First-principles data

gas-phase reaction Sb(vinyl)Cl2 → SbCl2 + vinyl
functional: PBE0-D3(BJ)
Sb-C distance to the leaving ligand in the reactant: 2.118 Å
total Wiberg-Mayer bond order to the leaving ligand: 0.92
relaxed force constant of the bond that breaks: 232 N/m
Bader charge on the leaving ligand in the reactant: -0.33 e
electronic dissociation energy to unrelaxed fragments: 294 kJ/mol